We ran r²SCAN on Bi on the Si site (site 4 of 4) in PdSi4Ti3 (Pm) (dopant: Bi, 25%) and found that its unit cell dimension a is 5.284 Å, its b is 3.687 Å, its unit cell dimension c is 7.046 Å, its ⟨d⟩ from the doped site to its 9 NNs is 2.936 Å and its volumetric strain based on volume per atom is 14.09 %.